Sr3Ir2O7 (space group C2/c) | r2SCAN | magnetic moment: 0.00 μB/atom
orthorhombic NaLaTi₂O₆ (space group Pmn2₁, orthorhombic) | DD-RSH-CAM with spin-orbit coupling | calculated VBM–CBM gap: 4.59 eV
trigonal LaBiMnO₆ (space group P3̄1c, trigonal) | r2SCAN | bulk modulus: 138 GPa
hexagonal LaRu₃B₂(112̄1) (space group P6/mmm, hexagonal) | RPBE | DFT-RPBE adsorption energy Ead of molecularly adsorbed N₂: -0.92 eV
trigonal TaW₃₀N₄₈ (space group P3̄1m, trigonal) | r2SCAN | volume: 11.0 Å^3/atom
hexagonal As₂S₃ (space group P6₃cm, hexagonal) | r2SCAN+rVV10 | minimum interband spacing to the next-higher band over near-edge electron states: 0.00 eV | smallest principal value of the conduction-band effective mass tensor: 0.80 m₀ | largest principal value of the conduction-band effective mass tensor: 1.65 m₀ | energy separation between the CBM and the opposite-spin conduction band edge: 0.00 eV | splitting between the lowest and next conduction bands at the conduction band minimum: 0.14 eV | smallest separation ΔE_min to the next band for near-edge hole states: 1.01 eV
thortveitite-type In₂Ge₂O₇ | HSE06 | calculated VBM–CBM gap: 3.82 eV; vs measured: band gap 4.43 eV
tetragonal Hf₃Os₂Au₂ (space group I4/mmm, tetragonal) | r2SCAN | magnetic moment: 0.00 μB/atom
rhombohedral Ge₅O(AsO₄)₆ (space group R3̄, rhombohedral) | HSE06 | calculated Eg^dir: 4.78 eV | calculated fundamental gap including spin–orbit effects: 4.78 eV
orthorhombic WAl₆ (space group Cmcm, orthorhombic) | PBEsol | rigidity modulus: 57 GPa | Young's modulus of elasticity: 146 GPa
orthorhombic Cu₂HgGeTe₂S₂ (space group Fmm2, orthorhombic) | r2SCAN+rVV10 | degree of elongation of the equilibrium particle shape: 1.04 | flatness of the equilibrium crystal shape: 1.02 | percentage area of the main crystallographic form in the equilibrium habit: 33 % | mean specific surface energy of the Wulff polyhedron: 0.45 J/m^2 | formation energy of a 5 nm nanoparticle: -0.123 eV per atom | sphericity of the Wulff shape: 0.96
trigonal Ti₁₉Ge₂S₃₆ (space group P3̄m1, trigonal) | r2SCAN | bulk modulus: 39 GPa
triclinic AuGe₁₆F₃₁ (space group P1, triclinic) | r2SCAN+D4 | ρ: 4.18 g/cm3 | E_compound − E_competing phases: 43 meV atom⁻¹
tetragonal In₄GeS₃ (space group I4/mmm, tetragonal) | r2SCAN | ρ: 5.89 g/cm3 | E_compound − E_competing phases: 102 meV atom⁻¹ | crystal binding energy relative to isolated atoms: 3.23 eV per atom | electronic DOS g(EF): 0.24 per eV per atom
NiIrAsSe3 (space group Pc), (001) surface | r2SCAN (remark: may be polar) | γ_surf: 0.80 J/m^2
Si2C2O3F6 (space group P321) | HSE06 | calculated VBM–CBM gap: 8.06 eV
monoclinic Bi₄NbO₇Cl₃ (space group Pc, monoclinic) | r2SCAN+rVV10 | magnetic moment: 0.00 μB/atom
LuCo2P2 (space group I4/mmm) | r2SCAN | volume: 13.2 Å^3/atom
rhombohedral Sr₃(AsO₄)₂ (space group R3̄m, rhombohedral) | G0W0@r2SCAN | calculated Eg^G₀W₀: 7.39 eV
tetragonal La₅SiTe₄(001) (space group I4/m, tetragonal) | RPBE | RPBE-calculated nitrogen adsorption energy ΔE_N*: -1.09 eV
monoclinic Nd₆Y₆B₅I₄₉ (space group C2, monoclinic) | HSE06 (remark: 4f levels left out) | calculated Eg^dir: 3.44 eV
BaPbS4 (space group C2), (111) surface | r2SCAN | γ_surf: 0.32 J/m^2
trigonal Hf₂Ni₃Pd₃ (space group P3m1, trigonal) | r2SCAN | bulk modulus: 197 GPa
hexagonal CaO (space group P6₃/mmc, hexagonal) | HSE06 | calculated VBM–CBM gap: 4.58 eV; vs measured: CaO (Fm-3m): band gap 7.0 eV